1. tetragonal AgCu₅ [P4/mmm], at 10 GPa: PBEsol lowest zone-center optical phonon frequency (negative if imaginary) 93.17 cm⁻¹
2. orthorhombic MgZn₃STe₃ [Pmm2]: SCAN (remark: doubtful: it includes the strain energy of another functional's geometry) formation energy referenced to the Pmm2 phases of Mg₄STe₃ and Zn₄STe₃ -20.78 meV atom⁻¹
3. monoclinic In₄AlAs₂NSb₂ [Cm]: PET-OMat-S (machine-learned potential) V/N 26.8 Å³/atom
4. B2 TiRu [Pm-3m], -4.5% uniaxial strain along [111]: PBEsol lowest zone-center optical phonon frequency (negative if imaginary) 224.9 cm⁻¹
5. trigonal Ga₅AlAs₆ [P31m]: LDA (remark: doubtful: it includes the strain energy of another functional's geometry) formation energy per atom -0.33 eV atom⁻¹
6. monoclinic Ta₉Sn₂Pb [C2/m], biaxially strained by -3.6% in the (100) plane: PBEsol (remark: doubtful) average of the two in-plane principal stresses (tension taken as positive) -3.052 GPa
7. tetragonal BaMg₂Cu₂ [I4/mmm]: PET-MAD-S 1.6 (machine-learned potential) elastic constant C44 19.10 GPa, ν_VRH 0.343, vL (polycrystal) 3.649 km/s, transverse sound velocity vt of the polycrystalline aggregate 1.783 km/s, Debye temperature derived from elastic moduli 208.3 K
8. cubic WRu₂Zn [Fm3̄m], at 10 GPa: PET-OMat-S (machine-learned potential) (remark: without LO-TO splitting) highest optical phonon frequency at Γ 252 cm⁻¹